Relaxed structures from a DFT study of a Ga vacancy near the interface of Si3N4 on the polar faces of Al0.25Ga0.75N

They can include metastable forms and reference structures, such as a clean host or a free molecule. Learned potentials proposed many of the starting structures, and made any amorphous part.

A periodic cell (Al20Ga54H21N146Si50, charge +1), relaxed in r2SCAN:
291
Lattice="11.4786 0 0 -0.4415 11.4701 0 -0.3003 -0.2072 23.7841" pbc="T T T"
H 7.279 10.312 0.017
N 10.193 1.195 0.472
N 0.038 6.625 0.535
N 9.171 4.403 0.674
N 6.986 1.972 0.783
N 3.83 2.708 0.832
N 0.748 3.516 0.832
N 6.087 5.02 0.767
N 2.12 8.89 0.842
N 10.557 9.672 0.823
N 4.302 11.072 0.771
N 1.632 0.406 0.95
N 3.098 5.795 0.945
N 8.3 7.361 0.914
N 5.238 8.033 0.904
N 7.466 10.415 1.004
Ga 8.738 2.491 1.234
Al 0.401 1.672 1.346
Ga 10.135 7.847 1.327
Al 9.246 10.96 1.314
Ga 6.532 0.269 1.418
Ga 3.357 0.886 1.429
Ga 5.684 3.181 1.394
Ga 10.947 4.863 1.394
Ga 7.831 5.561 1.441
Al 4.76 6.26 1.448
Ga 1.787 7.038 1.367
Al 0.832 10.177 1.413
Ga 2.575 4.087 1.453
Ga 6.981 8.622 1.532
Ga 3.899 9.323 1.487
N 8.783 2.501 3.249
N 9.221 10.918 3.243
N 0.35 1.741 3.265
N 10.956 4.829 3.308
N 10.092 7.825 3.294
N 0.847 10.059 3.332
N 6.519 0.19 3.369
N 3.484 0.939 3.38
N 5.654 3.305 3.356
N 2.569 4.039 3.401
N 7.816 5.529 3.364
N 4.818 6.314 3.373
N 1.727 7.095 3.368
N 6.939 8.597 3.443
N 3.892 9.305 3.416
Ga 1.677 0.434 3.904
Ga 10.091 1.232 3.931
Ga 6.99 1.998 3.925
Ga 9.193 4.272 3.949
Al 3.035 5.811 3.918
Ga 10.535 9.623 3.935
Ga 3.895 2.737 3.984
Ga 0.799 3.502 3.959
Al 6.08 5.039 3.972
Ga -0.04 6.589 3.983
Ga 8.316 7.322 3.961
Al 5.21 8.062 4.012
Al 2.134 8.836 3.983
Ga 7.44 10.413 3.961
Ga 4.335 11.128 4.03
N 2.987 5.821 5.844
N 1.684 0.44 5.887
N 10.09 1.212 5.891
N 6.98 1.934 5.901
N 3.884 2.726 5.931
N 0.768 3.516 5.915
N 9.24 4.283 5.904
N 6.097 5.019 5.861
N -0.042 6.532 5.94
N 8.309 7.328 5.899
N 5.189 8.11 5.899
N 2.163 8.829 5.888
N 10.518 9.606 5.923
N 7.404 10.426 5.924
N 4.357 11.109 5.987
Al 6.534 0.193 6.529
Ga 8.75 2.484 6.509
Ga 5.658 3.233 6.528
Ga 2.559 4.029 6.522
Al 10.978 4.771 6.521
Ga 7.858 5.538 6.506
Ga 4.761 6.295 6.511
Al 1.712 7.072 6.489
Ga 10.07 7.788 6.519
Ga 6.974 8.608 6.519
Al 3.889 9.344 6.522
Ga 0.848 10.123 6.5
Ga 9.181 10.913 6.499
Ga 3.443 0.943 6.565
Ga 0.38 1.718 6.561
N 6.532 0.19 8.438
N 10.99 4.754 8.405
N 7.811 5.528 8.449
N 1.72 7.084 8.368
N 3.908 9.309 8.415
N 3.398 0.963 8.536
N 0.412 1.664 8.537
N 8.752 2.474 8.456
N 5.617 3.249 8.489
N 2.6 3.98 8.484
N 4.818 6.29 8.467
N 10.025 7.805 8.509
N 6.945 8.593 8.477
N 0.827 10.149 8.524
N 9.197 10.895 8.491
Ga 10.524 9.591 8.799
Ga 9.207 4.291 9.011
Al 6.085 4.998 9.04
Al 5.203 8.062 9.02
Ga 10.088 1.222 9.115
Ga 6.974 1.977 9.091
Al 3.883 2.727 9.101
Ga 0.834 3.493 9.146
Ga 3.008 5.792 9.088
Ga -0.028 6.558 9.09
Ga 2.15 8.819 9.129
Ga 7.411 10.385 9.088
Ga 4.301 11.111 9.066
Al 1.696 0.416 9.192
Ga 8.243 7.301 9.202
N 9.2 4.348 10.937
N 6.138 4.977 10.934
N 0.085 6.568 10.933
N 5.224 8.065 10.904
N 3.9 2.736 11.001
N 3.007 5.819 11.03
N 7.461 10.368 11.049
N 4.271 11.032 11.01
N 1.659 0.382 11.123
N 10.059 1.303 11.056
N 7.048 1.96 11.065
N 0.82 3.446 11.146
N 2.202 8.801 11.096
Ga 11 4.904 11.493
Ga 7.873 5.697 11.464
Ga 4.8 6.248 11.547
Ga 7.039 8.513 11.487
Ga 6.463 0.144 11.594
Al 8.781 2.615 11.564
Ga 5.669 3.21 11.625
Al 1.682 7.045 11.642
Al 3.958 9.248 11.6
Ga 3.472 0.949 11.71
Al 0.35 1.681 11.676
Ga 2.599 4.047 11.77
Ga 9.046 11.129 11.866
Ga 1.057 10.082 12.024
N 10.541 9.789 12.066
N 9.754 8.962 12.667
H 3.707 1.114 13.291
H 0.194 1.471 13.25
N 6.095 0.041 13.429
N 8.951 2.992 13.369
N 10.818 5.283 13.435
N 8.154 5.844 13.389
N 5.034 6.106 13.448
N 10.019 7.937 13.426
N 6.976 8.282 13.39
N 1.488 7.181 13.54
N 2.953 4.29 13.645
N 4.101 8.706 13.555
N 5.565 3.155 13.714
N 9.001 0.074 13.831
H 6.539 3.399 13.93
H 0.005 4.615 13.879
Si 9.185 4.616 13.884
H 4.326 9.642 13.935
N 1.672 9.852 13.894
Si 8.344 7.437 13.982
Si 5.494 7.618 14.027
Si -0.086 6.866 14.069
Si 4.552 4.664 14.205
H 0.433 2.681 14.26
Si 2.46 8.361 14.344
Si 5.58 1.375 14.449
H 9.314 11.053 14.362
Si 6.946 11.25 14.508
Si 8.819 1.792 14.578
N 0.542 3.428 14.96
Si 2.173 3.913 15.104
Si 0.933 10.631 15.146
N 7.239 1.446 15.153
N 1.526 0.836 15.381
N 10.692 10.657 15.523
N 9.205 4.373 15.555
N 3.372 2.757 15.701
N 5.714 7.678 15.738
N 8.487 7.906 15.661
N 4.654 0.48 15.773
N 10.091 1.872 15.764
N -0.372 6.852 15.809
N 6.595 10.209 15.781
N 4.71 4.854 15.936
Si 10.614 3.494 15.998
N 2.836 8.05 16.023
Si -0.107 0.83 16.128
Si 3.025 1.201 16.151
H 9.047 5.152 16.182
N 1.949 5.276 16.225
Si 7.047 8.625 16.285
Si 9.818 7.621 16.725
Si 4.539 3.367 16.84
Si 4.402 7.939 16.757
N 1.303 10.045 16.776
Si 5.269 10.887 16.785
H 6.425 2.095 16.927
Si 3.441 5.415 17.044
Si 0.502 5.782 16.98
Si -0.355 10.223 17.158
N 11.067 4.245 17.437
N 4.265 9.586 17.39
Si 2.529 9.175 17.466
N 5.694 2.387 17.582
H 6.817 6.06 17.664
N -0.15 0.339 17.85
N 2.595 1.373 17.793
N 10.298 8.939 17.778
N 9.403 6.457 17.9
N 4.074 6.71 17.949
N 6.857 0.141 18.027
N 3.484 4.026 18.046
N 7.101 8.783 17.994
H 2.049 0.631 18.203
N 0.607 6.774 18.413
H 8.739 2.158 18.518
Si 7.933 6.008 18.621
Si 7.376 10.379 18.732
Si 2.672 2.752 18.794
Si 10.064 3.903 18.89
Si 5.917 1.296 19.01
N 9.649 2.225 18.967
N 8.358 4.447 19.176
Si 10.57 6.529 19.199
N 2.12 8.854 19.191
Si 10.362 0.703 19.273
N 8.982 10.687 19.352
Si 10.109 9.309 19.49
Si 6.506 8.137 19.563
Si 4.279 6.286 19.673
N 4.981 -0.05 19.805
N 1.293 3.037 19.817
Si 1.606 7.277 19.787
N 10.935 4.997 19.908
N 3.814 2.317 19.977
N 5.426 4.914 20.015
N 2.562 5.869 20.116
N 7.504 6.87 20.078
N 4.9 7.934 20.118
N 6.408 2.494 20.226
N 9.899 7.778 20.151
N 6.643 9.764 20.163
Si 7.113 4.067 20.284
N 2.144 0.327 20.359
N -0.025 9.897 20.438
Si 1.722 10.072 20.434
Si 1.124 4.663 20.463
Si 3.776 0.754 20.647
Si 4.9 3.381 20.613
Si 4.784 9.746 20.652
Si 1.128 1.604 20.904
N 10.988 0.943 20.99
H -0.385 10.713 20.952
Si 8.697 7.377 21.31
N 0.701 7.374 21.404
H 0.16 8.237 21.364
N 3.14 9.883 21.526
Si 7.262 10.099 21.766
N 8.367 0.288 22.005
N 7.348 4.335 22.026
N 0.77 4.832 22.175
N 9.547 6.033 22.205
N 8.21 8.75 22.163
H 7.562 0.833 22.337
N 4.074 0.946 22.327
N 4.509 3.653 22.268
N 5.534 10.153 22.255
Si 9.805 1.259 22.369
N 1.668 2.3 22.391
N 10.107 3.038 22.373
H 5.469 6.147 22.399
Si -0.165 6.245 22.494
Si 8.956 4.408 22.682
Si 5.764 4.755 22.797
Si 4.051 10.831 22.805
Si 3.424 2.416 22.895
Si 0.369 3.352 22.892
H 1.891 8.667 23.603
H 10.203 9.444 23.582
H 7.946 7.305 23.686
H 4.964 7.879 23.667

A periodic cell (Al20Ga54H21N146Si50, charge +1), relaxed in r2SCAN:
291
Lattice="11.4786 0 0 -0.4415 11.4701 0 -0.3003 -0.2072 23.7841" pbc="T T T"
H 7.265 10.309 0.013
N 10.195 1.193 0.469
N 0.038 6.62 0.536
N 9.172 4.399 0.673
N 6.987 1.967 0.775
N 3.833 2.703 0.837
N 0.75 3.511 0.833
N 6.09 5.014 0.772
N 2.121 8.883 0.835
N 10.557 9.667 0.817
N 4.302 11.07 0.771
N 1.633 0.401 0.942
N 3.1 5.784 0.935
N 8.3 7.354 0.912
N 5.236 8.025 0.9
N 7.464 10.41 0.999
Ga 8.736 2.485 1.237
Al 0.403 1.666 1.346
Ga 10.136 7.842 1.325
Al 9.245 10.954 1.307
Ga 6.533 0.266 1.421
Ga 3.357 0.881 1.433
Ga 5.687 3.173 1.399
Ga 10.948 4.853 1.395
Ga 7.833 5.554 1.445
Al 4.759 6.251 1.448
Ga 1.793 7.029 1.362
Al 0.835 10.171 1.407
Ga 2.577 4.08 1.46
Ga 6.979 8.616 1.526
Ga 3.899 9.318 1.483
N 8.781 2.486 3.248
N 9.22 10.91 3.232
N 0.349 1.728 3.264
N 10.958 4.809 3.304
N 10.095 7.811 3.289
N 0.851 10.048 3.325
N 6.516 0.183 3.368
N 3.483 0.928 3.382
N 5.654 3.289 3.358
N 2.57 4.025 3.405
N 7.817 5.512 3.363
N 4.818 6.299 3.368
N 1.735 7.08 3.359
N 6.936 8.586 3.435
N 3.892 9.296 3.41
Ga 1.676 0.423 3.907
Ga 10.09 1.219 3.933
Ga 6.991 1.986 3.937
Al 3.038 5.795 3.922
Ga 10.536 9.616 3.92
Ga 3.896 2.723 3.994
Ga 0.8 3.485 3.966
Ga 9.195 4.254 3.95
Al 6.079 5.023 3.971
Ga -0.031 6.567 3.968
Ga 8.313 7.308 3.954
Al 5.207 8.048 4.005
Al 2.136 8.821 3.976
Ga 7.438 10.405 3.951
Ga 4.334 11.116 4.032
N 2.993 5.796 5.846
N 1.682 0.425 5.89
N 10.089 1.193 5.893
N 6.981 1.919 5.913
N 3.884 2.705 5.941
N 0.77 3.487 5.923
N 9.246 4.253 5.9
N 6.094 4.995 5.855
N -0.025 6.494 5.914
N 8.305 7.307 5.886
N 5.179 8.089 5.886
N 2.163 8.806 5.879
N 10.519 9.598 5.902
N 7.398 10.419 5.908
N 4.354 11.092 5.99
Al 6.529 0.177 6.536
Ga 8.753 2.461 6.529
Ga 5.657 3.219 6.543
Ga 2.558 4.007 6.533
Al 10.98 4.744 6.523
Ga 7.859 5.505 6.496
Ga 4.768 6.274 6.515
Al 1.719 7.045 6.484
Ga 10.091 7.759 6.456
Ga 6.964 8.601 6.496
Al 3.887 9.324 6.521
Ga 0.854 10.103 6.482
Ga 9.171 10.895 6.489
Ga 3.438 0.923 6.576
Ga 0.372 1.693 6.577
N 6.521 0.174 8.448
N 10.99 4.718 8.409
N 7.821 5.485 8.422
N 1.733 7.052 8.364
N 10.083 7.769 8.403
N 6.929 8.593 8.431
N 3.901 9.289 8.415
N 8.758 2.432 8.483
N 5.612 3.229 8.507
N 2.593 3.951 8.497
N 4.828 6.263 8.471
N 0.828 10.119 8.507
N 9.187 10.856 8.49
N 3.379 0.935 8.553
N 0.393 1.626 8.564
Ga 10.523 9.548 8.709
Ga 9.204 4.264 9.029
Al 5.209 8.04 9.015
Ga 6.971 1.957 9.107
Al 3.875 2.699 9.113
Al 6.107 4.982 9.06
Ga 3.019 5.764 9.094
Ga -0.023 6.527 9.078
Ga 8.289 7.302 9.052
Ga 2.144 8.789 9.116
Ga 7.398 10.357 9.094
Ga 4.291 11.087 9.072
Al 1.674 0.371 9.2
Ga 10.073 1.163 9.157
Ga 0.826 3.459 9.162
N 0.126 6.505 10.918
N 8.246 7.357 10.895
N 5.165 8.053 10.896
N 3.876 2.689 11.015
N 9.215 4.269 10.957
N 6.147 4.94 10.961
N 3.028 5.781 11.04
N 4.237 11.014 11.026
N 1.591 0.289 11.149
N 10.035 1.164 11.131
N 7.034 1.95 11.086
N 2.172 8.769 11.098
N 7.386 10.389 11.067
N 0.809 3.385 11.173
Ga 10.993 4.869 11.489
Ga 7.909 5.646 11.52
Ga 4.823 6.233 11.548
Ga 6.959 8.539 11.491
Ga 6.417 0.161 11.611
Al 8.776 2.567 11.605
Ga 5.648 3.196 11.624
Al 1.7 6.999 11.637
Al 3.931 9.228 11.596
Ga 3.431 0.911 11.732
Al 0.321 1.619 11.715
Ga 2.595 4.015 11.777
Ga 8.925 11.024 11.994
Ga 1.073 10.011 12.083
N 10.364 9.273 12.645
H 3.582 1.07 13.305
H 0.187 1.437 13.295
N 10.069 8.264 13.302
N 8.933 3.03 13.408
N 10.826 5.315 13.442
N 6.93 8.397 13.423
N 6.077 0.1 13.458
N 8.228 5.947 13.457
N 5.063 6.131 13.46
N 1.5 7.194 13.541
N 4.09 8.719 13.568
N 5.557 3.169 13.733
N 2.961 4.315 13.651
N 8.984 0.075 13.901
H 6.538 3.408 13.921
H 0.027 4.654 13.882
Si 9.194 4.667 13.931
Si 8.332 7.577 13.914
H 4.313 9.662 13.934
N 1.673 9.854 13.928
Si 5.497 7.651 14.046
Si -0.062 6.879 14.076
Si 4.561 4.692 14.213
H 0.438 2.694 14.264
Si 2.473 8.365 14.365
Si 5.586 1.422 14.496
H 9.293 11.068 14.457
Si 6.916 11.279 14.542
Si 8.81 1.831 14.622
N 0.549 3.445 14.959
Si 2.182 3.931 15.107
N 7.236 1.477 15.199
Si 0.943 10.652 15.174
N 1.532 0.856 15.401
N 10.702 10.677 15.544
N 9.221 4.39 15.592
N 8.54 8.021 15.607
N 3.378 2.776 15.711
N 4.652 0.505 15.803
N 10.101 1.89 15.786
N -0.365 6.894 15.803
N 5.732 7.694 15.759
N 6.572 10.238 15.806
N 4.709 4.877 15.946
Si 10.633 3.51 16.011
N 2.848 8.062 16.04
Si -0.098 0.849 16.149
Si 3.029 1.224 16.171
H 9.076 5.169 16.223
N 1.951 5.299 16.223
Si 7.063 8.662 16.275
Si 9.824 7.665 16.715
Si 4.418 7.955 16.777
N 1.315 10.063 16.797
Si 5.261 10.907 16.814
H 6.433 2.127 16.947
Si 4.54 3.391 16.853
Si 0.509 5.803 16.985
Si 3.44 5.437 17.05
Si -0.342 10.246 17.182
N 11.087 4.266 17.446
N 4.267 9.599 17.413
Si 2.536 9.183 17.486
N 5.695 2.413 17.597
H 6.817 6.073 17.657
N 2.593 1.397 17.807
N 10.309 8.96 17.791
N -0.139 0.361 17.868
N 9.399 6.486 17.879
N 6.861 0.163 18.043
N 4.076 6.726 17.961
N 7.123 8.8 17.99
N 3.478 4.048 18.053
H 2.054 0.653 18.223
N 0.61 6.795 18.412
H 8.737 2.179 18.545
Si 7.935 6.025 18.611
Si 7.384 10.397 18.737
Si 2.672 2.774 18.806
Si 10.07 3.921 18.896
Si 5.919 1.315 19.023
N 9.656 2.244 18.974
N 8.363 4.467 19.171
Si 10.568 6.549 19.188
N 2.12 8.864 19.204
Si 10.366 0.721 19.287
N 8.987 10.705 19.36
Si 10.111 9.325 19.503
Si 6.513 8.151 19.56
Si 4.281 6.299 19.683
N 4.983 -0.035 19.808
N 1.291 3.052 19.825
Si 1.604 7.289 19.799
N 10.936 5.021 19.908
N 3.817 2.333 19.984
N 5.426 4.928 20.021
N 2.562 5.883 20.123
N 7.508 6.88 20.072
N 9.899 7.789 20.149
N 4.907 7.947 20.121
N 6.414 2.512 20.233
N 6.646 9.776 20.161
Si 7.115 4.089 20.285
N 2.147 0.338 20.362
Si 1.725 10.083 20.446
Si 1.123 4.678 20.469
N -0.023 9.908 20.453
Si 4.904 3.394 20.623
Si 3.779 0.767 20.651
Si 4.788 9.758 20.655
Si 1.131 1.614 20.91
N 10.992 0.952 20.997
H -0.381 10.728 20.964
Si 8.699 7.383 21.31
N 0.699 7.383 21.412
H 0.158 8.247 21.375
N 3.144 9.892 21.53
Si 7.266 10.109 21.767
N 8.369 0.297 22.005
N 7.351 4.349 22.027
N 0.768 4.839 22.177
N 9.547 6.04 22.205
N 8.212 8.758 22.159
H 7.565 0.838 22.347
N 4.078 0.954 22.329
N 4.511 3.661 22.275
N 5.538 10.164 22.254
Si 9.807 1.265 22.376
N 1.674 2.308 22.394
N 10.11 3.045 22.373
H 5.473 6.152 22.409
Si -0.167 6.25 22.499
Si 8.959 4.412 22.685
Si 5.768 4.759 22.806
Si 4.054 10.838 22.808
Si 3.427 2.421 22.901
Si 0.372 3.357 22.895
H 1.894 8.66 23.597
H 10.204 9.437 23.577
H 7.945 7.289 23.684
H 4.96 7.868 23.662

A periodic cell (Al20Ga54H21N146Si50, charge +2, net moment 1 μB), relaxed in r2SCAN:
291
Lattice="11.4786 0 0 -0.4415 11.4701 0 -0.3003 -0.2072 23.7841" pbc="T T T"
H 7.261 10.306 0.017
N 10.194 1.193 0.471
N 0.037 6.62 0.54
N 9.172 4.398 0.676
N 6.986 1.967 0.779
N 3.832 2.704 0.839
N 0.749 3.511 0.836
N 6.089 5.014 0.774
N 2.122 8.883 0.837
N 10.557 9.666 0.82
N 4.302 11.071 0.774
N 1.633 0.401 0.95
N 3.098 5.784 0.948
N 8.3 7.353 0.917
N 5.236 8.026 0.902
N 7.462 10.409 1.002
Ga 8.736 2.484 1.233
Al 0.401 1.666 1.344
Ga 10.135 7.841 1.324
Al 9.244 10.954 1.304
Ga 6.531 0.266 1.419
Ga 3.358 0.881 1.431
Ga 5.686 3.173 1.396
Ga 10.947 4.853 1.394
Ga 7.832 5.553 1.444
Al 4.761 6.252 1.447
Ga 1.79 7.031 1.361
Al 0.835 10.17 1.406
Ga 2.575 4.076 1.459
Ga 6.979 8.616 1.526
Ga 3.899 9.318 1.482
N 8.78 2.485 3.248
N 9.219 10.909 3.234
N 0.349 1.728 3.265
N 10.958 4.808 3.307
N 10.095 7.811 3.294
N 0.851 10.047 3.328
N 6.516 0.182 3.37
N 3.484 0.927 3.383
N 5.654 3.288 3.359
N 2.57 4.024 3.408
N 7.817 5.511 3.366
N 4.818 6.299 3.371
N 1.734 7.08 3.362
N 6.936 8.585 3.439
N 3.892 9.295 3.412
Ga 1.677 0.424 3.897
Ga 10.09 1.22 3.927
Ga 6.99 1.986 3.929
Ga 9.195 4.251 3.943
Al 3.038 5.794 3.916
Ga 8.312 7.307 3.948
Ga 10.536 9.617 3.913
Ga 7.437 10.405 3.945
Ga 3.897 2.722 3.989
Ga 0.8 3.484 3.961
Al 6.078 5.022 3.967
Ga -0.03 6.567 3.963
Al 5.206 8.048 4.002
Al 2.137 8.821 3.972
Ga 4.334 11.116 4.028
N 2.993 5.796 5.848
N 1.683 0.427 5.888
N 10.089 1.194 5.892
N 6.981 1.918 5.912
N 3.885 2.704 5.941
N 0.771 3.486 5.923
N 9.245 4.25 5.9
N 6.092 4.994 5.856
N -0.025 6.493 5.918
N 8.305 7.306 5.89
N 5.18 8.088 5.89
N 2.165 8.804 5.882
N 10.521 9.6 5.907
N 7.397 10.418 5.908
N 4.354 11.091 5.992
Ga 10.093 7.763 6.436
Al 6.528 0.178 6.53
Ga 8.751 2.457 6.52
Ga 5.657 3.215 6.535
Ga 2.559 4.005 6.523
Al 10.979 4.74 6.512
Ga 7.858 5.498 6.479
Ga 4.767 6.273 6.507
Al 1.72 7.045 6.475
Ga 6.963 8.603 6.482
Al 3.888 9.325 6.517
Ga 0.859 10.106 6.47
Ga 9.169 10.898 6.478
Ga 3.439 0.923 6.568
Ga 0.373 1.691 6.568
N 6.523 0.171 8.447
N 10.988 4.716 8.408
N 7.819 5.481 8.418
N 1.729 7.051 8.367
N 10.086 7.775 8.402
N 6.934 8.591 8.433
N 3.904 9.286 8.417
N 8.758 2.431 8.48
N 5.613 3.228 8.505
N 2.594 3.951 8.494
N 4.825 6.263 8.472
N 0.835 10.12 8.503
N 9.186 10.858 8.486
N 3.383 0.935 8.552
N 0.394 1.625 8.562
Ga 10.53 9.564 8.686
Ga 9.201 4.255 9.017
Al 6.101 4.978 9.049
Ga -0.03 6.524 9.024
Ga 8.293 7.295 8.981
Al 5.211 8.038 9.007
Ga 6.97 1.956 9.101
Al 3.877 2.698 9.107
Ga 0.831 3.452 9.147
Ga 3.02 5.76 9.082
Ga 2.147 8.794 9.109
Ga 7.402 10.362 9.088
Ga 4.293 11.089 9.067
Al 1.679 0.373 9.193
Ga 10.075 1.163 9.152
N 8.19 7.314 10.844
N 0.13 6.476 10.889
N 5.187 8.049 10.896
N 3.875 2.695 11.013
N 9.211 4.265 10.952
N 6.135 4.944 10.957
N 3.001 5.788 11.035
N 4.243 11.014 11.023
N 1.597 0.297 11.143
N 10.037 1.166 11.128
N 7.034 1.952 11.084
N 2.176 8.774 11.097
N 7.398 10.39 11.067
N 0.809 3.393 11.167
Ga 10.985 4.828 11.502
Ga 7.889 5.596 11.536
Ga 6.956 8.569 11.513
Ga 6.419 0.165 11.615
Al 8.774 2.558 11.607
Ga 5.645 3.188 11.631
Ga 4.809 6.234 11.553
Al 3.941 9.232 11.596
Ga 3.437 0.914 11.731
Al 0.322 1.618 11.713
Al 1.71 7.024 11.657
Ga 2.598 4.012 11.786
Ga 8.93 11.036 12.004
Ga 1.092 10.033 12.087
N 10.356 9.259 12.643
H 3.576 1.068 13.301
H 0.193 1.44 13.291
N 10.062 8.256 13.313
N 8.937 3.034 13.405
N 10.833 5.32 13.435
N 8.241 5.951 13.441
N 6.937 8.386 13.421
N 6.082 0.099 13.459
N 5.063 6.13 13.457
N 1.49 7.207 13.539
N 4.093 8.722 13.563
N 5.557 3.169 13.73
N 2.96 4.322 13.651
N 8.989 0.077 13.904
H 6.538 3.408 13.923
H 0.032 4.655 13.886
Si 9.201 4.667 13.935
Si 8.332 7.574 13.941
H 4.318 9.663 13.931
N 1.674 9.863 13.927
Si -0.061 6.879 14.099
Si 5.494 7.649 14.051
Si 4.56 4.69 14.218
H 0.439 2.696 14.267
Si 2.474 8.376 14.371
Si 5.586 1.421 14.502
H 9.3 11.072 14.464
Si 6.92 11.283 14.548
Si 8.814 1.835 14.626
N 0.546 3.457 14.951
Si 2.182 3.934 15.111
N 7.24 1.482 15.197
Si 0.941 10.657 15.177
N 1.529 0.861 15.401
N 10.7 10.678 15.546
N 9.225 4.397 15.592
N 8.537 8.014 15.62
N 3.379 2.778 15.706
N 4.652 0.505 15.801
N 10.104 1.895 15.785
N -0.367 6.891 15.812
N 5.731 7.697 15.758
N 6.573 10.238 15.806
N 4.709 4.878 15.946
Si 10.635 3.513 16.016
N 2.848 8.064 16.036
Si -0.099 0.85 16.157
Si 3.027 1.227 16.171
H 9.074 5.17 16.23
N 1.951 5.303 16.222
Si 7.06 8.665 16.287
Si 9.824 7.663 16.731
Si 4.417 7.956 16.78
N 1.315 10.062 16.794
Si 5.261 10.909 16.82
Si 4.54 3.391 16.856
H 6.438 2.133 16.956
Si 0.511 5.799 16.997
Si 3.44 5.438 17.054
Si -0.342 10.245 17.186
N 4.266 9.6 17.411
N -0.389 4.264 17.451
Si 2.534 9.187 17.493
N 5.693 2.413 17.599
H 6.818 6.073 17.66
N 2.593 1.399 17.806
N 10.309 8.961 17.796
N -0.139 0.361 17.87
N 9.4 6.482 17.886
N 6.859 0.163 18.044
N 4.075 6.728 17.962
N 7.121 8.8 17.995
N 3.476 4.048 18.051
H 2.062 0.652 18.226
N 0.61 6.795 18.417
H 8.726 2.181 18.57
Si 7.934 6.024 18.619
Si 7.383 10.399 18.743
Si 2.672 2.774 18.81
Si 10.069 3.919 18.905
Si 5.915 1.315 19.028
N 9.657 2.244 18.974
N 8.364 4.466 19.176
Si 10.569 6.548 19.197
N 2.118 8.866 19.206
Si 10.366 0.721 19.292
N 8.987 10.706 19.361
Si 10.111 9.326 19.511
Si 6.512 8.15 19.568
Si 4.282 6.299 19.688
N 4.982 -0.037 19.809
N 1.293 3.052 19.828
Si 1.605 7.29 19.805
N 10.939 5.02 19.912
N 3.822 2.331 19.981
N 5.426 4.927 20.021
N 2.563 5.883 20.124
N 7.507 6.88 20.077
N 4.905 7.948 20.123
N 6.415 2.511 20.236
N 9.897 7.79 20.153
N 6.646 9.776 20.166
Si 7.116 4.087 20.289
N 2.147 0.339 20.361
Si 1.724 10.085 20.45
Si 1.126 4.678 20.474
N -0.024 9.909 20.458
Si 4.905 3.394 20.625
Si 3.778 0.766 20.653
Si 4.787 9.757 20.659
Si 1.131 1.614 20.913
N 10.992 0.952 20.999
H -0.381 10.728 20.97
Si 8.699 7.384 21.316
N 0.7 7.383 21.414
H 0.16 8.248 21.378
N 3.143 9.892 21.533
Si 7.265 10.11 21.771
N 8.368 0.298 22.005
N 7.35 4.349 22.03
N 0.77 4.84 22.182
N 9.547 6.041 22.209
N 8.213 8.759 22.164
H 7.563 0.842 22.339
N 4.078 0.954 22.331
N 4.51 3.662 22.277
N 5.537 10.163 22.258
Si 9.806 1.266 22.376
N 1.673 2.308 22.397
N 10.11 3.045 22.375
H 5.469 6.153 22.412
Si -0.167 6.25 22.501
Si 8.958 4.413 22.687
Si 5.767 4.761 22.806
Si 4.053 10.838 22.81
Si 3.426 2.421 22.902
Si 0.372 3.357 22.896
H 1.894 8.66 23.598
H 10.203 9.435 23.579
H 7.944 7.289 23.688
H 4.961 7.868 23.665
